According to LC-ωPBE-D3(BJ)/SMD//B3LYP-D4, the transformation of S(O)2(OH)(OOH) plus GeH(OH)2(SiH3) into H2SO4 plus GeH(OH)2(OSiH3) under aqueous conditions (solutes in molecular (undissociated) form, 1 M in pure water, implicit solvation only) (remark: checked against only a few measurements) has a ΔG of reaction (25 °C) of -474.7 kJ/mol.
According to r2SCAN-D4/SMD//B3LYP-D4, the aqueous reaction H2O + Al(OH)2(NHAlF(OH)(H2O))(H2O) → Al(OH)2(NH2)(H2O) + AlF(OH)2(H2O) (undissociated molecules at 1 mol/L in pure water, no explicit solvent) (remark: checked against only a few measurements) has a ΔG of reaction (25 °C) of -28.7 kJ/mol.
At the r2SCAN-D4/SMD//B3LYP-D4 level, the transformation of NH2OH plus Ge(OH)(GeH3)3 into Ge(OH)(GeH3)2(ONH2) plus GeH4 under aqueous conditions (solutes in molecular (undissociated) form, 1 M in pure water, implicit solvation only) (remark: checked against only a few measurements) shows a ΔG of reaction (25 °C) of -5.6 kJ/mol.
At the ωB97M-V/C-PCM//B3LYP-D4 level, the transformation of Si(OH)2(CH3)2 plus HF into CH4 plus SiF(OH)2(CH3) under aqueous conditions (solutes in molecular (undissociated) form, 1 M in pure water, implicit solvation only) (remark: checked against only a few measurements) shows a ΔG of reaction (25 °C) of -150.0 kJ/mol.